Simulation summary

formula  system  theory  remark  Gibbs free energy change on adsorption (harmonic) at 200 °C and 10 Pa [eV]  Gibbs free energy change on adsorption (harmonic) at 300 °C and 10 Pa [eV]  Gibbs free energy change on adsorption (harmonic) at 400 °C and 10 Pa [eV]
cod adsorbed on Al-terminated θ-CuAl2(001)  cod: 1,5-cyclooctadiene  optB88-vdW//rev-vdW-DF2  the same calculation in rev-vdW-DF2 missed its lab check on binding energies  -0.04  0.24  0.52
CH3CCH adsorbed on Ru(0001)  -  RPBE//rev-vdW-DF2  the same calculation in rev-vdW-DF2 missed its lab check on binding energies  -0.86  -0.60  -0.34
Al(N(CH$_{3}$)$_{2}$)I2 on the Al/Sc-terminated Al$_{3}$Sc(111) surface  -  RPBE//rev-vdW-DF2  the same calculation in rev-vdW-DF2 missed its lab check on binding energies  0.44  0.72  1.00
CH$_{3}$ adsorbed on the Co/Si termination of CoSi(100)  -  r2SCAN+rVV10//rev-vdW-DF2  the same calculation in rev-vdW-DF2 missed its lab check on binding energies; the slab's lower magnetic state isn't used  -1.00  -0.75  -0.51
SiH3CH3 adsorbed on Si-terminated tetragonal MoSi2(112)  -  r2SCAN+rVV10//rev-vdW-DF2  the same calculation in rev-vdW-DF2 missed its lab check on binding energies  0.72  0.93  1.13
Al(CH2CHCH2)(CH3)2 adsorbed on Al/Ni-terminated NiAl(110)  -  rev-vdW-DF2  this method missed its lab check on binding energies  0.06  0.35  0.64
AlF3 adsorbed on Al-terminated RuAl(100)  -  rev-vdW-DF2  this method missed its lab check on binding energies  -1.41  -1.15  -0.89
CH$_{3}$I* on Ni(111)  -  optB88-vdW//rev-vdW-DF2  the same calculation in rev-vdW-DF2 missed its lab check on binding energies  0.14  0.36  0.57